Compound; Symmetry; Case; Theory; Remark; Result
anatase TiO2; -; Co interstitial, using elemental reference phases for the atomic chemical potentials; rev-vdW-DF2 with HSE06 band edges; "a lower state may be missing; not checked against measurements"; "E_form (E_F at midgap) -1.17 eV; lowest-formation-energy charge state at midgap 3 e"
cubic BAs; F-43m; Cl on As's site, with the pure elements as reservoirs; rev-vdW-DF2 with HSE06 band edges; not checked against measurements; "E_form (E_F at midgap) 3.93 eV; lowest-formation-energy charge state at midgap 1 e"
alpha-SnO; -; Ag interstitial, using elemental reference phases for the atomic chemical potentials; HSE06; "an unsure finite-size correction; a lower state may be missing; not checked against measurements"; "E_form (E_F at midgap) 2.35 eV; lowest-formation-energy charge state at midgap 1 e; ΔE_f(q = +1) with the Fermi energy at the VBM 2.18 eV"
tausonite (SrTiO3); -; substitutional La impurity at the Sr site, using elemental reference phases for the atomic chemical potentials; r²SCAN with HSE06 band edges; not checked against measurements; "E_form (E_F at midgap) -2.53 eV; lowest-formation-energy charge state at midgap 1 e"
In1 N1; -; substitutional As impurity at the N site, using elemental reference phases for the atomic chemical potentials; rev-vdW-DF2 with HSE06 band edges; "an unsure finite-size correction; not converged with the cell's size; not checked against measurements"; "E_form (E_F at midgap) 1.22 eV; lowest-formation-energy charge state at midgap 1 e"
Si; -; Pt interstitial, using elemental reference phases for the atomic chemical potentials; rev-vdW-DF2 with HSE06 band edges; "a lower state may be missing; not checked against measurements"; "E_form (E_F at midgap) 1.28 eV; lowest-formation-energy charge state at midgap 0.00 e"
ordered Hf0.5Zr0.5O2; P-1, triclinic; substitutional Na impurity at the Hf site, ordered structure, atoms exchanged with the bulk elements; rev-vdW-DF2 with HSE06 band edges; not checked against measurements; "E_form (E_F at midgap) 7.34 eV; lowest-formation-energy charge state at midgap -3 e"
MgAl2O4 spinel; -; Cl interstitial, using elemental reference phases for the atomic chemical potentials; HSE06; "a lower state may be missing; not converged with the cell's size; not checked against measurements"; "E_form (E_F at midgap) 6.59 eV; lowest-formation-energy charge state at midgap 1 e; ΔE_f(q = +3) with the Fermi energy at the VBM 2.08 eV; ΔE_f(q = +1) with the Fermi energy at the VBM 3.00 eV"
Mg1 O1; -; substitutional B impurity at the Mg site, using elemental reference phases for the atomic chemical potentials; r²SCAN with HSE06 band edges; not checked against measurements; "E_form (E_F at midgap) 3.61 eV; lowest-formation-energy charge state at midgap 1 e"
Al1 As1; -; substitutional P impurity at the As site, using elemental reference phases for the atomic chemical potentials; r²SCAN with HSE06 band edges; not checked against measurements; "E_form (E_F at midgap) -0.20 eV; lowest-formation-energy charge state at midgap 0.00 e"
bixbyite In2O3; Ia-3, cubic; substitutional Bi impurity at the In site, Wyckoff position 24d, 6 O neighbors, mean distance 2.19 Å, chemical potentials referenced to the elemental phases (Δμ_i = 0); HSE06; not checked against measurements; "E_form (E_F at midgap) 1.16 eV; lowest-formation-energy charge state at midgap 2 e; ΔE_f(q = +2) with the Fermi energy at the VBM -1.45 eV; ΔE_f(q = +1) with the Fermi energy at the VBM 0.21 eV; ΔE_f(q = 0) with the Fermi energy at the VBM 1.96 eV"
β-Ga2O3; C2/m; Nb on Ga's site, on the 4i site with 6 O neighbours at a mean 2.00 Å, with the pure elements as reservoirs; r²SCAN with HSE06 band edges; "a lower state may be missing; not checked against measurements"; "E_form (E_F at midgap) -2.98 eV; lowest-formation-energy charge state at midgap 2 e"
2H-WS2; P63/mmc; Bi on S's site, with the pure elements as reservoirs; HSE06; not checked against measurements; "E_form (E_F at midgap) 2.72 eV; lowest-formation-energy charge state at midgap -1 e; ΔE_f(q = 0) with the Fermi energy at the VBM 3.31 eV; ΔE_f(q = -1) with the Fermi energy at the VBM 3.51 eV"
α-MoTe2; -; substitutional Nb impurity at the Mo site, using elemental reference phases for the atomic chemical potentials; rev-vdW-DF2 with HSE06 band edges; not checked against measurements; "E_form (E_F at midgap) -0.80 eV; lowest-formation-energy charge state at midgap -1 e"
tetragonal BaTiO3; P4mm, tetragonal; substitutional H impurity at the O site, Wyckoff 1b, 2 × Ti at ⟨d⟩ = 2.05 Å, all Δμ = 0 relative to the elements; r²SCAN with HSE06 band edges; "the perfect host is probably unstable at 0 K; not checked against measurements"; "E_form (E_F at midgap) 2.93 eV; lowest-formation-energy charge state at midgap 1 e"
2H-MoSe2; P6_3/mmc, hexagonal; substitutional Re impurity at the Mo site, using elemental reference phases for the atomic chemical potentials; HSE06; "a hybrid suits this metal reservoir poorly; not checked against measurements"; "E_form (E_F at midgap) 1.49 eV; lowest-formation-energy charge state at midgap 1 e; ΔE_f(q = +1) with the Fermi energy at the VBM 0.78 eV; ΔE_f(q = 0) with the Fermi energy at the VBM 1.73 eV; ΔE_f(q = -1) with the Fermi energy at the VBM 3.09 eV"